Task: estimate the DFT (PBEsol) result for LiNaNbPS6 (R3).
Answer: calculated lowest direct bandgap 1.079 eV

Q: What does DFT (PBE) give for AlAs3GaIn (Imm2) (biaxial ε∥ = +3%, (100) plane)?
A: The volume per atom is 26.6 Å^3/atom.

Q: What does DFT (PBE) give for Cl6CsRbZr (F-43m) ([110] axis strained uniaxially by -1.6%)?
A: The volumetric mass density is 2.931 g/cm3, the mean distance to the closest neighbouring atom is 2.752 Å, the minimum distance from Cs to its nearest neighbors is 3.694 Å, the longest center-to-vertex distance in the Cs coordination polyhedron is 3.762 Å and the avg. transverse strain εT is 0.451 %.

Q: What does DFT (PBE) give for C2HfSi (P3m1) (strained +1.5% in shear between [1-100] and [0001]) (remark: doubtful)?
A: The static k value is 16.7.

Task: estimate the PBE+D3(BJ) result for ordered GaSe0.875S0.125 (P3m1) (biaxial ε∥ = -1.2%, (0001) plane).
Answer: perpendicular strain ε⊥ along the (0001) normal 0.743 %

Task: estimate the DFT (PBEsol) result for CoMnNi2 (Pmmm).
Answer: lattice parameter along the a axis 2.462 Å, b 3.503 Å, unit cell dimension c 4.941 Å, volumetric mass density 9.011 g/cm3, mean distance to the closest neighbouring atom 2.439 Å and minimum distance from Co to its nearest neighbors 2.458 Å

Task: estimate the DFT (PBE) result for SnSi5C4Ge2 (P3m1) (+1.5% biaxial strain in the (10-10) plane, other dimensions held).
Answer: mean distance to the closest neighbouring atom 2.008 Å, minimum distance from C to its nearest neighbors 1.887 Å and longest center-to-vertex distance in the C coordination polyhedron 2.080 Å

Task: estimate the PET-OMat-S (machine-learned potential) result for Fe2Te3 (P-31c) (remark: without LO-TO splitting).
Answer: highest phonon wavenumber at q = 0 (without LO–TO splitting) 236 cm-1